DFT results

Calculations on ordered Mg₀.₇₅Cd₀.₁₂₅Zn₀.₁₂₅O (P2/m, monoclinic) (+1% equibiaxial strain in (010)) with r²SCAN yield a theoretical band gap of 3.32 eV.

Calculations on AgAl3 (P4/mmm) (on the lattice of CuAl3) with GGA-PBEsol yield a theoretical band gap of 0.00 eV.

Calculations on AlB₂P₃ (Cmcm, orthorhombic) (at a pressure of 1.5 GPa) with LDA (remark: doubtful: the gap is so narrow that the bands may be crossed or inverted) yield a theoretical band gap of 0.14 eV.

With r2SCAN+D3(BJ), we obtain for Sn₃S₅Se (P3m1, trigonal) (-2.25% equibiaxial strain in (0001)) a theoretical band gap of 0.86 eV.